Relaxed structures from a DFT study of interstitial O near the interface of SiO2 on 4H-SiC(1-100)

They can include metastable forms and reference structures, such as a clean host or a free molecule. Learned potentials proposed many of the starting structures, and made any amorphous part.

A periodic cell (C80H4O70Si112, charge -1, net moment 1 μB), relaxed in HSE06:
266
Lattice="12.3112 0 0 0 10.0772 0 -0.1149 0.7693 25.09" pbc="T T T"
Si 10.87 5.108 0.04
Si 4.558 5.241 0.179
C 7.752 6.997 0.225
C 4.626 7.159 0.166
H 3.053 10.003 0.194
Si 1.482 5.259 0.344
C 1.506 7.153 0.264
C 10.745 6.974 0.368
C 6.142 4.542 1.021
Si 6.138 2.66 1.136
Si 3.043 2.757 1.137
Si 9.213 2.843 1.064
Si 3.075 7.735 1.142
Si 6.185 7.734 1.079
Si 12.29 2.62 1.17
C 12.274 4.504 1.176
C 3.057 4.651 1.201
Si 12.276 7.728 1.184
C 9.204 9.53 1.226
C 3.06 9.604 1.217
C 6.187 9.623 1.183
C 12.245 9.608 1.217
Si 9.22 7.632 1.251
O 9.209 4.358 1.936
Si 4.615 0.182 2.031
C 1.542 2.065 2.039
C 4.574 2.081 2.007
C 7.679 2.103 2.042
Si 1.509 0.172 2.052
Si 7.697 0.191 2.086
Si 10.719 0.181 2.094
C 10.736 2.086 2.052
Si 6.162 5.202 2.873
C 3.069 7.12 2.935
C 6.165 7.102 2.879
Si 3.064 5.231 2.959
Si 12.265 5.184 2.956
C 9.221 7.073 3.034
C 12.288 7.088 2.955
Si 9.215 5.222 3.249
Si 1.523 2.696 3.816
Si 4.592 2.698 3.795
Si 7.675 2.711 3.814
Si 10.75 2.704 3.825
C 1.519 4.587 3.847
C 4.613 4.59 3.807
Si 1.521 7.732 3.827
Si 4.619 7.738 3.794
Si 7.67 7.738 3.842
C 1.513 9.62 3.837
C 4.609 9.628 3.819
C 7.613 4.601 3.94
Si 10.767 7.735 3.866
C 7.681 9.628 3.861
C 10.75 9.623 3.87
C 10.801 4.592 3.972
Si -0.018 0.183 4.728
Si 3.061 0.176 4.701
Si 6.137 0.187 4.713
Si 9.216 0.189 4.739
C -0.017 2.075 4.72
C 3.059 2.074 4.704
C 6.13 2.076 4.697
C 9.214 2.084 4.728
Si 1.515 5.22 5.623
Si 4.603 5.221 5.588
C 1.519 7.116 5.621
C 4.608 7.119 5.589
C 7.671 7.126 5.63
Si 7.637 5.232 5.67
Si 10.783 5.23 5.689
C 10.763 7.123 5.651
Si -0.023 2.705 6.489
Si 3.053 2.703 6.47
Si 6.133 2.703 6.462
Si 9.219 2.713 6.496
C 3.064 4.594 6.503
C 6.106 4.59 6.521
C 9.214 4.604 6.531
Si -0.016 7.748 6.521
Si 3.067 7.738 6.487
Si 6.137 7.751 6.492
Si 9.217 7.752 6.511
C -0.018 9.634 6.512
C 3.056 9.628 6.488
C 6.137 9.636 6.494
C 9.222 9.639 6.517
C -0.006 4.594 6.56
C 4.595 2.078 7.336
C 1.51 2.08 7.367
C 7.672 2.086 7.364
C 10.76 2.094 7.407
Si 1.518 10.264 7.378
Si 4.595 10.262 7.357
Si 7.679 10.27 7.375
Si 10.76 10.273 7.399
Si -0.03 5.23 8.317
Si 3.061 5.225 8.289
Si 6.116 5.229 8.265
Si 9.215 5.235 8.293
C -0.028 7.124 8.311
C 3.067 7.12 8.282
C 6.146 7.122 8.265
C 9.217 7.129 8.292
Si 1.496 2.702 9.13
Si 4.598 2.71 9.083
Si 7.669 2.716 9.126
C 7.658 4.603 9.122
C 4.601 9.621 9.128
Si 10.759 2.721 9.19
C 1.505 4.591 9.175
C 4.606 4.598 9.193
C 10.736 4.613 9.239
Si 1.522 7.749 9.164
Si 4.625 7.738 9.151
Si 7.679 7.757 9.161
Si 10.738 7.756 9.195
C 1.509 9.635 9.163
C 7.686 9.642 9.152
C 10.762 9.646 9.182
C 3.06 2.052 9.919
C 6.114 2.078 9.964
C 9.201 2.09 10.028
Si 3.068 10.234 10.009
Si 6.133 10.273 9.993
Si 9.222 10.284 10.046
C -0.007 2.104 10.113
Si -0.017 10.277 10.083
Si 1.491 5.243 10.93
Si 7.65 5.244 10.86
C 1.524 7.134 10.945
C 4.668 7.122 10.94
C 7.683 7.144 10.947
Si 4.648 5.228 10.992
Si 10.719 5.266 11.035
C 10.714 7.16 11.006
Si 3.041 2.709 11.611
Si 6.072 2.687 11.712
Si 9.212 2.699 11.795
C 3.038 4.596 11.758
C 9.12 4.578 11.802
Si 3.115 7.705 11.781
Si -0.027 7.77 11.816
Si 6.177 7.817 11.833
C 3.08 9.578 11.793
C 6.141 9.69 11.762
C 9.224 9.708 11.837
Si -0.008 2.762 11.922
C 6.207 4.559 11.867
C -0.04 4.657 11.937
Si 9.177 7.832 11.876
C -0.017 9.635 11.88
C 4.519 2.104 12.595
C 7.606 2.135 12.639
Si 4.595 10.291 12.649
C 1.619 2.063 12.65
C 10.741 2.099 12.711
Si 1.571 10.236 12.672
Si 7.652 10.347 12.665
Si 10.766 10.306 12.782
O 8.69 4.95 13.157
O 3.284 6.934 13.235
O 12.239 7.109 13.317
Si 7.148 4.454 13.527
Si 2.987 5.346 13.454
O 6.384 7.519 13.463
O 8.971 7.582 13.508
Si 0.085 5.514 13.618
H 10.675 2.485 13.737
O 2.122 2.53 13.935
O 7.314 2.842 13.88
Si 3.76 2.792 14.124
H 4.632 9.841 14.055
O 1.564 5.262 14.2
O 1.715 9.726 14.199
O 7.611 9.744 14.181
O 3.994 4.415 14.332
Si 7.656 8.118 14.328
O 10.824 9.852 14.358
O 11.392 5.087 14.807
O 6.612 5.126 14.861
O 4.187 2.115 15.501
Si 1.754 9.036 15.649
O 2.787 7.783 15.738
O 7.648 7.848 15.919
Si 11.182 9.448 15.887
O 0.232 8.564 15.964
Si 11.322 4.709 16.376
Si 6.085 5.197 16.383
O 10.986 3.131 16.49
O 5.055 6.449 16.472
O 9.95 8.711 16.591
O 2.279 10.16 16.698
O 11.497 0.658 16.788
Si 3.961 7.562 16.845
Si 4.177 2.875 16.931
O 5.459 3.829 16.977
O 2.928 3.88 17.124
O 10.111 5.506 17.062
O 4.593 9.059 17.123
O 0.43 4.953 17.154
Si 8.5 8.394 17.225
O 7.407 5.313 17.25
Si 11.668 2.061 17.492
O 0.905 2.451 17.726
Si 3.549 10.194 17.71
O 4.16 1.603 17.938
Si 1.504 3.949 17.865
O 7.772 9.686 17.927
Si 8.787 5.58 17.991
O 3.193 7.144 18.211
O 8.669 7.185 18.32
O 11.009 2.139 18.951
O 8.893 4.405 19.113
O 3.059 9.651 19.152
O 1.765 4.344 19.403
Si 3.227 8.08 19.538
Si 7.968 10.265 19.468
O 7.847 1.848 19.715
O 9.523 9.824 19.653
O 4.704 7.895 20.13
Si 8.502 3.305 20.274
O 1.98 7.662 20.435
O 11.611 8.185 20.414
O 6.909 9.422 20.406
Si 11.212 2.189 20.559
Si 10.582 9.4 20.798
Si 1.162 4.351 20.906
O 0.136 3.108 21.032
O 6.879 6.765 20.992
Si 6.037 8.15 20.995
O 11.439 0.675 21.092
O 9.831 2.845 21.079
O 0.358 5.757 21.079
Si 0.544 7.368 21.104
O 7.662 4.244 21.325
O 2.397 4.132 21.962
Si 7.62 5.733 22.019
O 9.572 8.977 21.969
O 9.076 6.447 22.307
O 5.489 8.348 22.493
O 0.608 7.902 22.608
Si 9.279 7.872 23.087
O 2.949 8.918 23.129
Si 2.739 4.481 23.514
O 6.866 5.688 23.453
Si 4.49 8.896 23.624
Si 1.424 8.769 23.68
O 0.805 10.285 23.723
O 4.081 5.389 23.765
H 11.41 5.832 23.809
O 4.965 10.46 23.766
O 10.521 0.734 23.917
O 7.642 0.765 23.871
O 1.473 5.398 23.934
O 7.949 8.244 23.96
O 10.547 8.119 24.062
Si 9.078 1.018 24.633
Si 11.988 0.996 24.591
Si 6.194 1.066 24.572
O 2.863 3.233 24.58
O 5.988 2.676 24.75
O -0.094 2.614 24.778
O 9.084 2.58 24.859
C 9.121 5.063 24.906
Si 7.479 5.88 24.988

A periodic cell (C80H4O70Si112, charge -2), relaxed in HSE06:
266
Lattice="12.3112 0 0 0 10.0772 0 -0.1149 0.7693 25.09" pbc="T T T"
C 7.8 7.094 0.07
Si 4.516 5.245 0.156
C 4.614 7.171 0.171
H 3.048 10.019 0.198
Si 10.806 5.118 0.319
Si 7.635 5.198 0.273
Si 1.479 5.279 0.342
C 1.5 7.171 0.255
C 10.763 7.02 0.375
C 5.975 4.485 0.943
C 9.28 4.449 1.023
Si 6.08 2.676 1.114
Si 3.037 2.785 1.138
Si 3.073 7.747 1.149
Si 6.194 7.74 1.083
Si 12.299 2.642 1.185
Si 9.217 2.672 1.204
C 0.013 4.525 1.2
C 3.027 4.674 1.19
Si 9.214 7.726 1.201
Si 12.285 7.746 1.198
C 3.05 9.616 1.219
C 6.173 9.636 1.183
C 9.207 9.633 1.203
C 12.247 9.625 1.219
O 7.631 5.779 1.929
Si 4.599 0.193 2.043
C 1.538 2.08 2.046
C 4.548 2.081 2.016
Si 1.509 0.189 2.06
Si 7.673 0.188 2.1
Si 10.731 0.174 2.118
C 7.641 2.086 2.064
C 10.758 2.056 2.091
Si 9.056 5.245 2.811
Si 6.222 5.258 2.796
C 3.044 7.14 2.939
C 6.066 7.187 2.93
Si 3.068 5.249 2.957
Si 12.263 5.195 2.965
C 12.292 7.101 2.96
C 9.257 7.159 2.993
Si 1.516 2.719 3.823
Si 4.581 2.731 3.793
Si 7.656 2.697 3.839
Si 10.735 2.727 3.833
C 1.514 4.604 3.849
C 4.606 4.609 3.797
C 10.706 4.601 3.81
Si 1.511 7.745 3.829
Si 7.658 7.737 3.812
Si 4.572 7.782 3.817
C 1.502 9.638 3.842
C 4.575 9.662 3.836
C 7.649 4.525 3.912
Si 10.764 7.749 3.855
C 7.67 9.632 3.868
C 10.754 9.631 3.881
Si 3.043 0.205 4.707
Si 6.12 0.19 4.711
Si 9.21 0.183 4.737
Si 12.284 0.201 4.729
C 3.044 2.094 4.71
C 6.106 2.07 4.7
C 9.211 2.067 4.729
C 12.285 2.093 4.72
Si 1.505 5.226 5.614
Si 4.595 5.228 5.559
Si 7.663 5.207 5.603
Si 10.727 5.223 5.571
C 1.509 7.123 5.623
C 4.584 7.129 5.602
C 7.667 7.111 5.609
C 10.752 7.117 5.631
Si 6.121 2.71 6.449
Si 3.042 2.716 6.467
Si 9.21 2.71 6.484
Si 12.275 2.716 6.479
C 3.054 4.603 6.503
C 6.109 4.595 6.487
C 9.215 4.596 6.509
C 12.265 4.603 6.504
Si 3.054 7.744 6.49
Si 6.133 7.741 6.471
Si 9.204 7.739 6.487
Si 12.278 7.743 6.505
C -0.03 9.634 6.51
C 3.042 9.636 6.493
C 6.129 9.63 6.492
C 9.213 9.629 6.516
C 4.586 2.08 7.331
Si 4.587 10.263 7.35
C 1.494 2.085 7.363
C 7.662 2.082 7.355
C 10.751 2.09 7.403
Si 1.504 10.269 7.375
Si 7.67 10.265 7.364
Si 10.749 10.269 7.392
Si 6.116 5.227 8.232
Si 3.052 5.227 8.276
Si 9.212 5.23 8.262
Si 12.257 5.229 8.274
C -0.039 7.122 8.301
C 3.055 7.122 8.286
C 6.14 7.119 8.256
C 9.21 7.123 8.28
Si 1.484 2.702 9.119
Si 4.59 2.709 9.071
Si 7.662 2.712 9.109
C 7.653 4.599 9.102
Si 4.619 7.735 9.14
Si 7.673 7.75 9.146
C 4.593 9.619 9.126
C 7.679 9.636 9.147
Si 10.75 2.717 9.178
C 1.486 4.592 9.153
C 4.603 4.597 9.177
C 10.728 4.608 9.223
Si 1.509 7.746 9.155
Si 10.728 7.751 9.181
C 1.498 9.633 9.163
C 10.755 9.641 9.182
C 3.05 2.049 9.91
C 6.107 2.073 9.955
C 9.193 2.083 10.019
Si 3.058 10.23 10.002
Si 6.127 10.267 9.983
Si 9.214 10.278 10.037
C -0.016 2.101 10.11
Si -0.026 10.274 10.08
Si 7.647 5.237 10.837
Si 1.477 5.239 10.91
C 1.514 7.129 10.939
C 4.663 7.117 10.935
C 7.678 7.137 10.94
Si 4.644 5.223 10.973
Si 10.713 5.26 11.015
C 10.708 7.154 10.998
Si 3.031 2.703 11.598
Si 6.067 2.68 11.697
C 3.028 4.59 11.741
Si 9.206 2.691 11.781
C 9.116 4.569 11.784
Si 3.107 7.698 11.77
Si -0.034 7.764 11.806
Si 6.173 7.809 11.826
C 3.072 9.571 11.792
C 6.136 9.683 11.757
C 9.219 9.701 11.835
Si -0.016 2.755 11.915
C 6.204 4.552 11.852
C -0.049 4.652 11.928
Si 9.171 7.824 11.867
C -0.021 9.629 11.886
C 1.612 2.056 12.648
C 4.513 2.098 12.58
C 7.6 2.127 12.628
Si 4.59 10.285 12.638
C 10.732 2.092 12.709
Si 1.568 10.227 12.68
Si 7.646 10.338 12.658
Si 10.758 10.297 12.781
O 8.691 4.943 13.14
O 3.275 6.926 13.227
O 12.234 7.106 13.311
Si 2.979 5.337 13.436
Si 7.149 4.446 13.504
O 6.382 7.515 13.461
O 8.968 7.576 13.504
Si 0.079 5.511 13.605
H 10.663 2.481 13.732
O 2.119 2.527 13.931
O 7.313 2.837 13.869
H 4.63 9.841 14.047
Si 3.759 2.784 14.106
O 1.558 5.252 14.188
O 1.728 9.731 14.219
O 7.608 9.738 14.179
O 3.99 4.408 14.317
Si 7.655 8.112 14.325
O 10.818 9.841 14.362
O 6.626 5.117 14.844
O 11.388 5.103 14.805
O 4.194 2.095 15.476
O 2.792 7.754 15.741
Si 1.763 9.014 15.658
O 7.657 7.839 15.92
Si 11.185 9.423 15.885
O 0.239 8.54 15.957
O 11.031 3.099 16.432
Si 11.339 4.686 16.363
Si 6.106 5.17 16.365
O 5.077 6.422 16.448
O 9.961 8.683 16.602
O 2.289 10.105 16.747
O 11.513 0.627 16.792
Si 3.99 7.54 16.825
Si 4.196 2.848 16.906
O 5.479 3.8 16.952
O 2.95 3.858 17.094
O 0.45 4.929 17.138
O 10.128 5.441 17.095
O 4.63 9.038 17.072
O 7.427 5.275 17.235
Si 8.51 8.357 17.238
Si 11.695 2.044 17.462
O 0.934 2.429 17.707
Si 3.599 10.156 17.711
Si 1.531 3.929 17.842
O 4.186 1.578 17.915
Si 8.793 5.526 18.009
O 7.785 9.634 17.972
O 3.263 7.124 18.211
O 8.679 7.136 18.323
O 11.024 2.168 18.911
O 8.867 4.351 19.132
O 3.21 9.606 19.181
O 1.814 4.335 19.372
Si 8.028 10.199 19.516
Si 3.367 8.028 19.559
O 9.606 9.801 19.615
O 7.883 1.783 19.781
O 4.858 7.786 20.102
Si 8.537 3.256 20.325
O 11.758 8.202 20.305
Si 11.27 2.183 20.516
O 2.124 7.626 20.474
O 7.029 9.311 20.48
Si 10.709 9.387 20.726
Si 1.2 4.363 20.873
O 11.557 0.67 21.007
O 0.172 3.124 20.983
O 0.408 5.774 21.024
O 9.892 2.795 21.081
Si 0.643 7.378 21.07
Si 6.122 8.056 21.082
O 6.941 6.67 21.229
O 7.771 4.192 21.42
O 9.747 8.957 21.92
O 2.402 4.144 21.95
Si 7.793 5.651 22.205
O 9.242 6.434 22.329
O 5.445 8.319 22.506
O 0.633 7.922 22.568
Si 9.383 7.895 23.057
O 2.937 8.965 23.138
Si 2.706 4.518 23.507
Si 4.475 8.9 23.645
O 4.019 5.467 23.707
O 7.316 5.471 23.719
Si 1.413 8.789 23.679
O 0.771 10.298 23.71
O 4.988 10.453 23.746
O 7.996 8.32 23.808
O 10.506 0.831 23.909
O 7.654 0.869 23.88
O 1.411 5.407 23.923
H 10.871 5.565 23.98
O 10.634 8.116 24.06
Si 11.982 1.023 24.6
Si 6.182 1.078 24.581
Si 9.077 1.159 24.627
O 2.854 3.273 24.572
O 5.944 2.673 24.741
O -0.092 2.639 24.792
O 9.099 2.768 24.808

A periodic cell (C80H4O70Si112, charge +2), relaxed in HSE06:
266
Lattice="12.3112 0 0 0 10.0772 0 -0.1149 0.7693 25.09" pbc="T T T"
Si 4.521 5.27 0.159
C 7.746 7.019 0.196
C 1.494 7.169 0.243
C 4.598 7.184 0.152
H 3.032 10.035 0.174
Si 1.513 5.281 0.287
C 9.229 4.399 0.491
C 10.689 7.189 0.457
C 12.25 4.537 1.025
C 6.09 4.572 1.022
Si 9.192 2.606 1.12
Si 6.09 2.686 1.118
Si 3.031 2.782 1.111
Si 3.068 7.767 1.139
Si 6.141 7.773 1.056
Si 12.302 2.61 1.152
C 3.038 4.674 1.179
Si 0.047 7.764 1.236
C 3.038 9.633 1.196
C 9.157 9.642 1.221
C 12.218 9.628 1.212
C 6.158 9.658 1.16
Si 9.092 7.769 1.299
O 9.503 5.334 1.506
Si 4.585 0.21 2.03
C 1.526 2.091 2.02
C 4.553 2.107 1.991
C 7.647 2.124 2.036
Si 1.51 0.195 2.062
Si 7.636 0.216 2.11
Si 10.707 0.19 2.123
C 10.732 2.102 2.057
Si 6.132 5.246 2.856
Si 12.243 5.216 2.902
Si 3.05 5.265 2.941
C 6.162 7.144 2.851
C 3.057 7.152 2.917
C 12.274 7.115 2.958
Si 9.24 5.383 3.149
C 9.207 7.235 3.076
Si 1.512 2.728 3.814
Si 4.575 2.735 3.79
Si 7.67 2.738 3.819
Si 10.735 2.727 3.845
C 1.491 4.617 3.789
C 4.601 4.625 3.781
C 7.672 4.632 3.778
Si 1.527 7.762 3.844
Si 4.605 7.774 3.793
C 1.5 9.651 3.827
C 4.594 9.663 3.805
C 10.753 4.617 3.863
Si 7.632 7.811 3.873
Si 10.767 7.808 3.9
C 7.65 9.684 3.864
C 10.747 9.675 3.877
Si -0.019 0.223 4.744
Si 3.05 0.207 4.708
Si 6.111 0.231 4.725
C 3.045 2.105 4.683
C 6.12 2.122 4.672
C 9.2 2.112 4.713
C 12.284 2.114 4.701
Si 9.198 0.22 4.756
Si 1.501 5.246 5.603
Si 4.593 5.25 5.575
Si 7.659 5.258 5.609
Si 10.767 5.252 5.647
C 1.511 7.139 5.607
C 4.601 7.146 5.567
C 7.661 7.149 5.611
C 10.758 7.144 5.635
Si -0.031 2.73 6.492
Si 3.043 2.727 6.467
Si 6.126 2.73 6.458
Si 9.21 2.734 6.501
C -0.025 4.617 6.51
C 3.052 4.618 6.468
C 6.121 4.616 6.454
C 9.21 4.626 6.482
Si -0.02 7.77 6.527
Si 3.062 7.763 6.49
Si 6.124 7.774 6.493
Si 9.209 7.773 6.514
C -0.026 9.657 6.501
C 3.047 9.653 6.476
C 6.127 9.662 6.481
C 9.212 9.66 6.507
C 1.501 2.101 7.349
C 4.589 2.102 7.313
C 7.663 2.106 7.345
C 10.751 2.113 7.389
Si 1.511 10.285 7.386
Si 4.586 10.284 7.362
Si 7.668 10.29 7.381
Si 10.753 10.292 7.407
Si 6.122 5.248 8.237
C 6.142 7.139 8.246
Si 3.053 5.243 8.276
Si 12.271 5.248 8.299
Si 9.21 5.253 8.276
C -0.033 7.14 8.295
C 3.062 7.137 8.265
C 9.211 7.144 8.273
Si 1.49 2.716 9.128
Si 4.594 2.725 9.076
Si 7.663 2.73 9.124
C 1.497 4.606 9.145
C 7.655 4.617 9.091
Si 4.621 7.752 9.149
C 4.596 9.636 9.117
C 7.681 9.656 9.141
Si 10.754 2.734 9.19
C 4.607 4.614 9.153
C 10.73 4.626 9.208
Si 1.517 7.763 9.164
Si 7.674 7.771 9.159
Si 10.733 7.77 9.194
C 1.504 9.649 9.154
C 10.758 9.659 9.174
C 3.055 2.064 9.902
C 6.109 2.09 9.948
C 9.196 2.101 10.013
Si 3.063 10.246 10.011
Si 6.128 10.284 9.995
Si 9.217 10.295 10.049
C -0.013 2.114 10.099
Si -0.021 10.287 10.089
Si 7.647 5.253 10.845
Si 1.487 5.25 10.919
C 1.52 7.141 10.932
C 4.667 7.13 10.925
C 7.681 7.152 10.933
Si 4.648 5.237 10.977
Si 10.717 5.274 11.023
C 10.71 7.168 10.99
Si 3.038 2.715 11.604
Si 6.067 2.692 11.707
C 3.037 4.602 11.734
Si 9.21 2.702 11.792
C 6.205 4.566 11.845
C 9.118 4.582 11.781
Si 3.113 7.711 11.774
Si -0.031 7.773 11.814
Si 6.177 7.822 11.832
C 3.078 9.584 11.784
C 6.14 9.695 11.755
C 9.222 9.714 11.832
Si -0.011 2.765 11.92
C -0.043 4.66 11.915
Si 9.174 7.838 11.873
C -0.016 9.638 11.88
C 1.616 2.065 12.643
C 4.515 2.107 12.58
C 7.603 2.138 12.627
Si 4.593 10.296 12.645
C 10.738 2.1 12.706
Si 1.574 10.237 12.682
Si 7.649 10.349 12.668
Si 10.764 10.306 12.788
O 8.688 4.962 13.13
O 3.288 6.934 13.219
O 12.22 7.099 13.307
Si 2.991 5.346 13.443
Si 7.149 4.463 13.514
O 6.389 7.519 13.457
O 8.973 7.583 13.499
Si 0.08 5.505 13.608
H 10.671 2.493 13.729
O 2.12 2.541 13.922
O 7.311 2.851 13.862
H 4.633 9.84 14.048
Si 3.76 2.788 14.117
O 1.564 5.264 14.179
O 1.746 9.726 14.207
O 7.61 9.741 14.181
O 3.998 4.411 14.318
Si 7.661 8.115 14.33
O 10.825 9.83 14.355
O 11.394 5.038 14.788
O 6.625 5.127 14.855
O 4.189 2.082 15.479
Si 1.782 9.002 15.645
O 2.818 7.75 15.731
O 7.672 7.84 15.927
O 0.261 8.514 15.93
Si 11.212 9.396 15.87
Si 11.339 4.652 16.356
Si 6.099 5.151 16.378
O 11.005 3.075 16.5
O 5.076 6.404 16.492
O 10.002 8.644 16.602
O 2.292 10.098 16.737
O 11.537 0.597 16.784
Si 3.983 7.52 16.842
Si 4.196 2.822 16.916
O 5.477 3.778 16.96
O 2.943 3.824 17.108
O 0.45 4.908 17.123
O 10.129 5.435 17.062
O 4.624 9.009 17.142
Si 8.555 8.324 17.23
O 7.421 5.249 17.254
Si 11.688 1.997 17.489
Si 3.58 10.143 17.725
O 0.907 2.416 17.778
Si 1.522 3.913 17.836
O 4.184 1.556 17.933
Si 8.806 5.508 17.978
O 7.896 9.616 18.011
O 3.209 7.101 18.216
O 8.699 7.111 18.33
O 11.003 2.004 18.956
O 8.902 4.342 19.131
O 3.135 9.594 19.192
O 1.787 4.35 19.372
Si 3.286 8.018 19.543
Si 8 10.17 19.546
O 7.897 1.75 19.754
O 9.48 9.658 19.974
O 4.749 7.769 20.168
Si 8.545 3.211 20.255
O 11.743 8.157 20.348
Si 11.253 2.131 20.544
O 2.088 7.593 20.522
O 6.909 9.353 20.475
Si 1.192 4.314 20.859
Si 10.739 9.317 20.887
O 0.167 3.072 21.005
Si 6.053 8.078 21.031
O 9.876 2.79 21.093
O 0.383 5.714 21.109
O 6.95 6.713 21.099
Si 0.621 7.316 21.091
O 11.507 10.715 21.154
O 7.672 4.114 21.341
O 2.422 4.104 21.935
Si 7.631 5.577 22.018
O 10.087 8.72 22.275
O 9.133 6.229 22.385
O 5.519 8.287 22.548
O 0.565 7.874 22.619
Si 9.328 7.64 23.104
O 2.938 8.921 23.104
Si 2.751 4.49 23.462
H 11.161 4.888 23.473
O 6.987 5.528 23.513
Si 1.42 8.769 23.641
Si 4.478 8.9 23.599
O 4.091 5.402 23.748
O 0.774 10.274 23.71
O 4.951 10.467 23.733
O 7.619 0.804 23.86
O 1.487 5.443 23.872
O 8.117 8.263 23.967
O 10.485 10.749 23.954
O 10.511 7.217 24.434
Si 6.152 1.095 24.548
Si 11.974 0.986 24.577
Si 9.043 1.072 24.598
O 2.837 3.262 24.56
O 5.98 2.71 24.731
O 9.108 2.69 24.738
O 12.161 2.611 24.758
Si 10.818 5.383 24.802
Si 7.396 5.891 25.047
